Calculated properties

* rhombohedral Hf2Sc2BaN5 [R-3m]: r2SCAN volume 13.0 Å³ per atom
* Cs6Tl2ScTe4F23 [P2/m]: r2SCAN+rVV10 volume 21.3 Å³ per atom
* trigonal Al2InTi7B8Sb [P3m1]: r2SCAN volume 12.5 Å³ per atom
* monoclinic AlGaHgLi2S5 [C2]: r2SCAN volume 21.0 Å³ per atom
* tetragonal HfRaN2 [P4/nmm]: r2SCAN volume 18.7 Å³ per atom
* Ba4ZnO [Cmcm]: r2SCAN volume 45.1 Å³ per atom
* monoclinic Al2Te2S [Cc]: r2SCAN+rVV10 volume 27.9 Å³ per atom
* 1T-germanium ditelluride [P-3m1]: r2SCAN+D4 volume 28.6 Å³ per atom
* Hf2Ti2Nb2CdB10O2 [P-6m2]: r2SCAN volume 10.4 Å³ per atom
* tetragonal MnLi31O8SCl15 [P4mm]: r2SCAN volume 13.4 Å³ per atom
* tetragonal RuMn2V5 [P4/mmm]: r2SCAN volume 12.9 Å³ per atom
* tetragonal Ni2KSi2F [I4/mmm]: r2SCAN volume 16.3 Å³ per atom